DFT results

Within PBEsol with a finer k-mesh on r2SCAN+rVV10 geometries, the Al(111)/w-AlN(0001)/Al(111) capacitor in short circuit (8 cation planes thick, fcc Al strained to fit the film, abrupt single-domain model, polarized from bottom to top, with one N vacancy in the layer of cation plane 2 from the bottom, one per 58 Å², neutral cell) (remark: not checked against measurements; an electrode reconstructed) is found to have a vacancy formation energy (relative to N2 at 0 K, uncorrected) of 4.95 eV.

Within r2SCAN+rVV10, a Pca2_1 Hf₀.₅Zr₀.₅O₂(111) ferroelectric capacitor with Pt(111) electrodes under short-circuit boundary conditions (6 cation planes thick, ordered alloy, fcc Pt strained to fit the film, abrupt single-domain model, polarization counted from cubic fluorite, polarized from bottom to top, with one O vacancy just above cation plane 1 from the bottom (by its place in the cubic fluorite), on a site that is threefold in the bulk, one per 45 Å², neutral cell) (remark: not checked against measurements; an electrode reconstructed; the vacancy moved to another sort of site, and these values are for that one; includes a slide or shear of the stack) is found to have a vacancy formation energy (relative to O2 at 0 K, uncorrected) of 2.53 eV.